DFT results

Q: What does B3LYP-D4/C-PCM give for H2SO4-promoted Si–N hydrolysis of the silicon nitride model cluster Si(OH)3-N(SiH3)2 in water (associative reaction path, 1 M etchant as a preformed complex, 3 added explicit waters) (remark: this method missed its lab check; ωB97M-V's Si-N barriers are far below those from measured etch rates)?
A: The Gibbs energy rise at 25 °C (between the two points that set ωB97M-V's barrier) is 49.5 kJ/mol.

Q: What does B3LYP-D4/C-PCM give for Si-O bond breaking by H2O in the water-solvated Si(OSiH3)F2-OSiH3 cluster model of SiO2 (neat H₂O, associative path, 3 added explicit H₂O) (remark: this method missed its lab check)?
A: The Gibbs energy rise at 25 °C (between the two points that set ωB97M-V's barrier) is 48.9 kJ/mol.

Task: estimate the B3LYP-D4/C-PCM result for aqueous-phase scission of the yttrium–oxygen bond in YF2(H2O)-OY(OH)2(H2O) (a molecular model for Y2O3) by HCl (3 more waters included explicitly, 1 mol dm⁻³ etchant with its components already associated, metal first takes up the new ligand) (remark: this method missed its lab check; rough, as its top isn't a saddle; the metal has fewer neighbors than in many solids, so may react far more easily than its film; the metal may hold too few waters; ωB97M-V's barriers on metals are below measured ones; forms with a further bridge, which can be much lower, were left out).
Answer: Gibbs energy rise at 25 °C (between the two points that set ωB97M-V's barrier) 37.5 kJ/mol

Q: What does B3LYP-D4/C-PCM give for Si-O bond breaking by H2O in the water-solvated SiF3-OSi(OH)3 cluster model of SiO2 (neat H₂O, associative path, 3 added explicit H₂O) (remark: this method missed its lab check)?
A: The Gibbs energy rise at 25 °C (between the two points that set ωB97M-V's barrier) is 20.6 kJ/mol.

Task: estimate the B3LYP-D4/C-PCM result for the aqueous-phase cleavage of the Si(OH)F-Si backbond by HF on an edge of the H-capped Si10 cage model of Si(100) (1 M etchant, 3 more waters treated explicitly, associative channel) (remark: this method missed its lab check).
Answer: Gibbs energy rise at 25 °C (between the two points that set ωB97M-V's barrier) 79.3 kJ/mol

Q: What does B3LYP-D4/C-PCM give for In-N bond breaking by H2O in the water-solvated InCl2(H2O)-NH2 cluster model of InN (model with 3 extra explicit waters, bond hydrolysis in pure water) (remark: this method missed its lab check; the metal has fewer neighbors than in many solids, so may react far more easily than its film; the metal may hold too few waters; ωB97M-V's barriers on metals are below measured ones)?
A: The Gibbs energy rise at 25 °C (between the two points that set ωB97M-V's barrier) is 53.1 kJ/mol.

Task: estimate the B3LYP-D4/C-PCM result for the nucleophilic cleavage by F⁻ of the Si–N bond in the Si(NH2)3-NHSi(OH)3 cluster model of Si3N4 in aqueous media (1 M etchant, 3 more waters treated explicitly, associative channel) (remark: this method missed its lab check; ωB97M-V's Si-N barriers are far below those from measured etch rates).
Answer: Gibbs energy rise at 25 °C (between the two points that set ωB97M-V's barrier) 58.5 kJ/mol

Task: estimate the B3LYP-D4/C-PCM result for the aqueous cleavage of the In-O bond of In(OH)2(H2O)-OSn(OH)3 (a cluster model of an oxide of In, Ga, Zn or Sn, such as IGZO or ITO) by oxalic acid (3 additional explicit water molecules, 1 M etchant, pathway in which the metal first binds the incoming group) (remark: this method missed its lab check; the metal has fewer neighbors than in many solids, so may react far more easily than its film; the metal may hold too few waters; ωB97M-V's barriers on metals are below measured ones; forms with a further bridge, which can be much lower, were left out).
Answer: Gibbs energy rise at 25 °C (between the two points that set ωB97M-V's barrier) 53.3 kJ/mol

Q: What does B3LYP-D4/C-PCM give for NH2O⁻-induced Si–H bond rupture in SiH(SiH3)2-H (a molecular model of silicon) in aqueous media (1 M etchant, 3 more waters treated explicitly, associative channel) (remark: this method missed its lab check)?
A: The Gibbs energy rise at 25 °C (between the two points that set ωB97M-V's barrier) is 80.4 kJ/mol.

Q: What does B3LYP-D4/C-PCM give for the aqueous cleavage of the Si-Si bond of Si(SiH3)(OH)2-SiH3 (a cluster model of silicon) by HF with HCl (3 further explicit waters, etchant at 1 mol/L, its parts already together, associative path) (remark: this method missed its lab check)?
A: The Gibbs energy rise at 25 °C (between the two points that set ωB97M-V's barrier) is 98.9 kJ/mol.

Task: estimate the B3LYP-D4/C-PCM result for the aqueous cleavage of the Ge-Si bond of Ge(OSiH3)(SiH3)2-SiH3 (a cluster model of SiGe under its native oxide) by water (extra explicit H2O: 3, medium: pure water, mechanism: direct with no adduct) (remark: this method missed its lab check; ωB97M-V's barriers for Ge and SiGe are far above those from measured etch rates).
Answer: Gibbs energy rise at 25 °C (between the two points that set ωB97M-V's barrier) 168.2 kJ/mol

Task: estimate the B3LYP-D4/C-PCM result for the aqueous oxidation of the Si-As bond of SiH2(OH)-AsH2 (a cluster model of arsenic-doped silicon) by HO2⁻ (explicit solvation by 3 extra waters, 1 molar etchant, oxidation in more than one elementary step) (remark: this method missed its lab check).
Answer: Gibbs energy rise at 25 °C (between the two points that set ωB97M-V's barrier) 41.3 kJ/mol

Task: estimate the B3LYP-D4/C-PCM result for OH⁻ attack on a Si(OH)3-GeH3 cluster representing SiGe with Si–Ge bond rupture in aqueous medium (1 M etchant, 3 more waters treated explicitly, associative channel) (remark: this method missed its lab check; ωB97M-V's barriers for Ge and SiGe are far above those from measured etch rates).
Answer: Gibbs energy rise at 25 °C (between the two points that set ωB97M-V's barrier) 68.6 kJ/mol

Q: What does B3LYP-D4/C-PCM give for cleavage of the Si–C bond in SiF3-CH3, a molecular model of low-k organosilicate glass, by the HF2⁻ ion in water (1 M etchant, 6 more waters treated explicitly, associative channel) (remark: this method missed its lab check)?
A: The Gibbs energy rise at 25 °C (between the two points that set ωB97M-V's barrier) is 124.0 kJ/mol.

Q: What does B3LYP-D4/C-PCM give for the oxidation of the Si-Si linkage in SiF3-Si(SiH3)3 (a molecular model of silicon) in aqueous media with H2O2 as the oxidant (explicit solvation by 3 extra waters, 1 molar etchant, oxidation in more than one elementary step) (remark: this method missed its lab check)?
A: The Gibbs energy rise at 25 °C (between the two points that set ωB97M-V's barrier) is 43.9 kJ/mol.

Task: estimate the B3LYP-D4/C-PCM result for the wet-etch step in which aqueous F⁻ breaks the Ge-O bond of the SiGe cluster model GeH2(SiH3)-OH (1 M etchant, 3 more waters treated explicitly, associative channel) (remark: this method missed its lab check; rough, as its top isn't a saddle).
Answer: Gibbs energy rise at 25 °C (between the two points that set ωB97M-V's barrier) 83.2 kJ/mol